Calculated properties

According to WC, fcc hafnium has a density of states N(E) averaged over approximately E$_F$ ± 0.2 eV of 1.410 states/eV per atom, a Fermi velocity averaged over the Fermi surface of 4.895 10⁵ m/s, a Drude plasma energy ħω_p averaged over directions of 6.718 eV and an orientation-averaged ρλ product of 5.804 10⁻¹⁶ Ω m².

At the PBE level, Al$_2$RhTi (space group P4/mmm) shows a density of states N(E) averaged over approximately E$_F$ ± 0.2 eV of 0.721 states/eV per atom and a Fermi velocity averaged over the Fermi surface of 3.792 10⁵ m/s.

According to LDA, rock-salt scandium arsenide (space group Fm$\bar{3}$m) has a density of states N(E) averaged over approximately E$_F$ ± 0.2 eV of 0.139 states/eV per atom, a modulus of rigidity (Hill average) of 60.86 GPa, a Young's modulus (Voigt–Reuss–Hill average) of 151.8 GPa, a single-crystal elastic constant C11 of 233.4 GPa, a single-crystal elastic constant C12 of 33.22 GPa and a single-crystal elastic constant C44 of 43.11 GPa.

According to revPBE, D022 titanium trialuminide has a density of states N(E) averaged over approximately E$_F$ ± 0.2 eV of 0.433 states/eV per atom and a Fermi velocity averaged over the Fermi surface of 4.643 10⁵ m/s.

According to AM05, Ti$_2$W$_3$ (space group I4/mmm) has a density of states N(E) averaged over approximately E$_F$ ± 0.2 eV of 1.157 states/eV per atom.

According to PBE, delta-Al$_3$Pd$_2$ (space group P$\bar{3}$m1) has a density of states N(E) averaged over approximately E$_F$ ± 0.2 eV of 0.242 states/eV per atom.

At the SCAN level, Al$_2$NiRh (space group P4/mmm) shows a density of states N(E) averaged over approximately E$_F$ ± 0.2 eV of 0.398 states/eV per atom and a Fermi velocity averaged over the Fermi surface of 4.973 10⁵ m/s.

At the LDA level, HfN$_2$Ta (space group P$\bar{6}$m2) (in the HfMoN$_2$ lattice) shows a density of states N(E) averaged over approximately E$_F$ ± 0.2 eV of 0.283 states/eV per atom and a Fermi velocity averaged over the Fermi surface of 5.355 10⁵ m/s.